Calculated properties

With r2SCAN, we obtain for an In atom (bonded to 6 O; to 5 O without the defect; 3.72 Å from the defect) at an O vacancy (charge +2; the missing O was bonded to 2 In and 2 Zn; nearest metals Zn at 2.4 Å, In at 2.6 Å, Zn at 2.6 Å, In at 2.7 Å and In at 3.3 Å) in a-InGaZnO (In:Ga:Zn = 5:1:3) (remark: not checked against measurements; a learned potential made the glass; includes a lasting rearrangement of the glass; without the cell's charged background, about 0.2 eV higher per unit of positive charge; with the core hole its sign may differ) an initial-state In 1s binding-energy shift (relative to its element's mean in the defect-free film) of -0.03 eV and an initial-state In 1s binding-energy shift (relative to the same atom without the defect) of -0.20 eV.
Calculations on an In atom (bonded to 5 O; 2.98 Å from the defect) at an O vacancy holding two H (charge +2; as one H on metal and a hydroxyl; the missing O was bonded to 1 In and 2 Ga; nearest metals Ga at 2.0 Å, Ga at 2.1 Å, In at 2.4 Å, In at 3.0 Å and Ga at 3.7 Å) in amorphous ternary oxide containing indium and gallium in a mole ratio of 2 to 1 with r2SCAN (remark: not checked against measurements; a learned potential made the glass; without the cell's charged background, about 0.2 eV higher per unit of positive charge; with the core hole its sign may differ) yield an initial-state In 1s binding-energy shift (relative to its element's mean in the defect-free film) of 0.51 eV and an initial-state In 1s binding-energy shift (relative to the same atom without the defect) of 0.07 eV.